According to r2SCAN+rVV10, (In, La)-codoped w-AlN with In on 12.5% and La on 12.5% of cation sites (stress-free, Al$_{36}$In$_6$La$_6$N$_{48}$ SQS supercell, one configuration) has a mean Born effective charge of Al, ⊥ c of 2.61 e, an average Born effective charge of Al, ∥ c of 2.73 e, a mean Born effective charge of La, ⊥ c of 3.83 e, an average Born effective charge of La, ∥ c of 3.82 e, a mean Born effective charge of In, ⊥ c of 2.73 e and an average Born effective charge of In, ∥ c of 3.08 e. According to r2SCAN+rVV10, Mg-substituted wurtzite Al$_{0.75}$Sc$_{0.25}$N, 12.5% on cation sites, with 4.17% of N sites vacant to compensate (stress-free, Al$_{30}$Sc$_{12}$Mg$_6$N$_{46}$ SQS supercell, one configuration) has a mean Born effective charge of Al, ⊥ c of 2.55 e, an average Born effective charge of Al, ∥ c of 2.63 e, a mean Born effective charge of Mg, ⊥ c of 1.84 e, an average Born effective charge of Mg, ∥ c of 1.87 e, a mean Born effective charge of Sc, ⊥ c of 3.01 e and an average Born effective charge of Sc, ∥ c of 3.39 e. At the r2SCAN+rVV10 level, AlN (wurtzite), Sc content 33.3% of cation sites ((0001) film, +1% epitaxial strain, one Al$_{32}$Sc$_{16}$N$_{48}$ SQS supercell) shows a mean Born effective charge of Al, ⊥ c of 2.64 e, an average Born effective charge of Al, ∥ c of 2.79 e, a mean Born effective charge of Sc, ⊥ c of 2.99 e, an average Born effective charge of Sc, ∥ c of 3.28 e, a mean Born effective charge of N, ⊥ c of -2.76 e and an average Born effective charge of N, ∥ c of -2.95 e. At the r2SCAN+rVV10 level, wurtzite Al0.75Sc0.25N with C on 2.08% of the anion sites and O on 2.08% of the anion sites (stress-free, one quasi-random Al36Sc12CN46O cell) shows a mean Born effective charge of Al, ⊥ c of 2.61 e, an average Born effective charge of Al, ∥ c of 2.72 e, a mean Born effective charge of Sc, ⊥ c of 2.96 e, an average Born effective charge of Sc, ∥ c of 3.38 e, a mean Born effective charge of N, ⊥ c of -2.71 e and an average Born effective charge of N, ∥ c of -2.88 e. At the r2SCAN+rVV10 level, monoclinic ZrO$_2$ (P21/c) with compensating vacancies on 3.12% of the O sites and 12.5 cat.% Al successively filling adjacent cation planes perpendicular to the b axis of the polar phase (no external stress, supercell composition Zr$_{28}$Al$_4$O$_{62}$) (remark: the monoclinic phase is strongly distorted) shows a mean Born charge of aluminum of 3.26 e, a mean Born charge of zirconium of 5.17 e and a mean Born charge of oxygen of -2.55 e. According to r2SCAN+rVV10, Al$_{0.75}$Sc$_{0.25}$N (wurtzite), Ga content 16.7% of cation sites (stress-free, Al$_{28}$Sc$_{12}$Ga$_8$N$_{48}$ SQS supercell, one configuration) has a mean Born effective charge of Al, ⊥ c of 2.61 e, an average Born effective charge of Al, ∥ c of 2.72 e, a mean Born effective charge of Ga, ⊥ c of 2.65 e, an average Born effective charge of Ga, ∥ c of 2.78 e, a mean Born effective charge of Sc, ⊥ c of 3.00 e and an average Born effective charge of Sc, ∥ c of 3.26 e. According to r2SCAN+rVV10, polar orthorhombic (Pca21) HfO$_2$ with Al on 3.12% of the cation sites and F on 1.56% of the anion sites (stress-free, Hf$_{31}$AlO$_{63}$F SQS supercell, one configuration) has a mean Born charge of aluminum of 3.41 e, a mean Born charge of hafnium of 5.18 e, a mean Born charge of oxygen of -2.58 e and a mean Born charge of fluorine of -1.49 e. According to r2SCAN+rVV10, AlN (wurtzite), Sc content 16.7% of cation sites (stress-free, Al$_{40}$Sc$_8$N$_{48}$ SQS supercell, one configuration) has a mean Born effective charge of Al, ⊥ c of 2.58 e, an average Born effective charge of Al, ∥ c of 2.72 e, a mean Born effective charge of Sc, ⊥ c of 2.96 e, an average Born effective charge of Sc, ∥ c of 3.23 e, a mean Born effective charge of N, ⊥ c of -2.64 e and an average Born effective charge of N, ∥ c of -2.80 e. At the r2SCAN+rVV10 level, t-phase Hf$_{0.5}$Zr$_{0.5}$O$_2$ (P42/nmc) with 12.5% Al (cation-site basis) and 3.12% compensating O vacancies (O-site basis) (on a (111) polar-phase template at 0% epitaxial strain, in its own energetically favored orientation, one Hf$_{14}$Zr$_{14}$Al$_4$O$_{62}$ quasirandom configuration) (remark: the tetragonal cell is distorted, and is tetragonal only on average) shows a mean Born charge of aluminum of 3.17 e, a mean Born charge of hafnium of 5.15 e, a mean Born charge of zirconium of 5.25 e and a mean Born charge of oxygen of -2.55 e. At the r2SCAN+rVV10 level, (Zn, Mo)-codoped w-AlN with Zn on 6.25% and Mo on 2.08% of cation sites (stress-free, Al$_{44}$Zn$_3$MoN$_{48}$ SQS supercell, one configuration) shows a mean Born effective charge of Al, ⊥ c of 2.57 e, an average Born effective charge of Al, ∥ c of 2.73 e, a mean Born effective charge of Zn, ⊥ c of 1.76 e, an average Born effective charge of Zn, ∥ c of 1.88 e, a mean Born effective charge of Mo, ⊥ c of 3.33 e and an average Born effective charge of Mo, ∥ c of 4.60 e. According to r2SCAN+rVV10, AlN (wurtzite), Ga content 16.7% of cation sites (stress-free, Al$_{40}$Ga$_8$N$_{48}$ SQS supercell, one configuration) has a mean Born effective charge of Al, ⊥ c of 2.54 e, an average Born effective charge of Al, ∥ c of 2.69 e, a mean Born effective charge of Ga, ⊥ c of 2.54 e, an average Born effective charge of Ga, ∥ c of 2.69 e, a mean Born effective charge of N, ⊥ c of -2.54 e and an average Born effective charge of N, ∥ c of -2.69 e. According to r2SCAN+rVV10, (Mg, Si)-codoped w-AlN with Mg on 8.33% and Si on 8.33% of cation sites ((0001) film, +3% epitaxial strain, one Al$_{40}$Mg$_4$Si$_4$N$_{48}$ SQS supercell) has a mean Born effective charge of Al, ⊥ c of 2.55 e, an average Born effective charge of Al, ∥ c of 2.74 e, a mean Born effective charge of Mg, ⊥ c of 1.81 e, an average Born effective charge of Mg, ∥ c of 2.00 e, a mean Born effective charge of Si, ⊥ c of 3.09 e and an average Born effective charge of Si, ∥ c of 3.26 e. At the r2SCAN+rVV10 level, B-doped wurtzite AlN with B on 25% of cation sites, confined to alternate (0001) planes (no external stress, supercell composition Al$_{36}$B$_{12}$N$_{48}$) shows a mean Born effective charge of Al, ⊥ c of 2.55 e, an average Born effective charge of Al, ∥ c of 2.77 e, a mean Born effective charge of B, ⊥ c of 2.29 e, an average Born effective charge of B, ∥ c of 2.24 e, a mean Born effective charge of N, ⊥ c of -2.48 e and an average Born effective charge of N, ∥ c of -2.64 e. According to r2SCAN+rVV10, wurtzite AlN with Sc on 50% of the cation sites, with the dopants filling whole columns along c (stress-free, Al24Sc24N48 cell) has a mean Born effective charge of Al, ⊥ c of 2.71 e, an average Born effective charge of Al, ∥ c of 2.71 e, a mean Born effective charge of Sc, ⊥ c of 3.05 e, an average Born effective charge of Sc, ∥ c of 3.31 e, a mean Born effective charge of N, ⊥ c of -2.88 e and an average Born effective charge of N, ∥ c of -3.01 e. At the r2SCAN+rVV10 level, tetragonal (P42/nmc) HfO2 with Al on 6.25% of the cation sites and Nb on 6.25% of the cation sites (stress-free, one quasi-random Hf28Al2Nb2O64 cell) (remark: the tetragonal cell is distorted, and is tetragonal only on average; the cell is held, and may deform if free) shows a mean Born charge of aluminum of 3.25 e, a mean Born charge of hafnium of 5.17 e, a mean Born charge of niobium of 6.05 e and a mean Born charge of oxygen of -2.55 e. At the r2SCAN+rVV10 level, (Sr, Zr)-codoped w-AlN with Sr on 12.5% and Zr on 12.5% of cation sites (stress-free, Al$_{36}$Sr$_6$Zr$_6$N$_{48}$ SQS supercell, one configuration) shows a mean Born effective charge of Al, ⊥ c of 2.63 e, an average Born effective charge of Al, ∥ c of 2.73 e, a mean Born effective charge of Zr, ⊥ c of 3.80 e, an average Born effective charge of Zr, ∥ c of 4.05 e, a mean Born effective charge of Sr, ⊥ c of 2.28 e and an average Born effective charge of Sr, ∥ c of 2.29 e.